Computed values

* KNp2Te6 in Immm, +3% biaxial strain in the (001) plane, other dimensions held: HSE06 (remark: doubtful: the k-points may have missed a band edge, or a crossing of bands) net spin moment 0.78 μ_B/atom
* Ba2CoUO6 in Fm-3m: r2SCAN net spin moment 0.30 μ_B/atom
* MnGeF4 in R-3m: r2SCAN+rVV10 net spin moment 0.83 μ_B/atom
* FePt3 in R-3m, on the lattice of MoPt3: optB88-vdW net spin moment 0.91 μ_B/atom; vs observed: unstrained FePt3 (disordered, Fm-3m): saturation moment per atom = 1 μB (disordered by plastic deformation, 24.9 at.% Fe)